Calculations on Al4GaAs5(100) (No. 82) (slab thickness = 18.0 Å) with PBE+D3 (remark: doubtful: it includes the strain energy of another functional's geometry) yield a surface energy σ of 1.38 J/m^2. Calculations on a (001) slab of Sr2CuO3 (distrontium cuprate) (No. 71) (slab thickness = 19.0 Å) with DFT-r2SCAN (remark: doubtful) yield a surface energy σ of 0.74 J/m^2. Calculations on the (100) surface of ZrTiGe2Si2 (C2) (8.7 Å film) with DFT-PBEsol yield a surface energy σ of 1.66 J/m^2. Calculations on MnP-type nickel germanide(001) (slab thickness = 8.6 Å) with DFT-PBE (remark: doubtful: it includes the strain energy of another functional's geometry) yield a surface energy σ of 1.39 J/m^2. With DFT-PBE, we obtain for NiPtGe(010) (No. 59) (slab thickness = 11.0 Å) (remark: doubtful: it includes the strain energy of another functional's geometry) a surface energy σ of 1.40 J/m^2. Calculations on NbTaN2(11-20) (No. 187) (slab thickness = 4.5 Å) with PET-OMAD-S (machine-learned potential) yield a surface energy σ of 2.51 J/m^2. With PBE+D3(BJ), we obtain for wurtzite aluminum nitride(10-10) (No. 186) (slab thickness = 10.8 Å) (remark: doubtful: it includes the strain energy of another functional's geometry) a surface energy σ of 2.59 J/m^2. With DFT-PBEsol, we obtain for AlInCdO4(11-20) (No. 160) (slab thickness = 8.4 Å) (remark: doubtful: it includes the strain energy of another functional's geometry) a surface energy σ of 1.10 J/m^2.